Within r2SCAN, an ordered alloy with C on 1 of 8 Al sites in AlN (P63mc) (wurtzite structure, neutral Al7CN8 cell of symmetry P3m1, in tension along [0001], other stresses relaxed) (remark: run without spin, though a magnetic state lies lower at the highest stress; past the peak, where the crystal may have given way) is found to have a separation of the carbon–nitrogen neighbours most extended by the load at 8.8% applied tensile strain of 2.441 Å.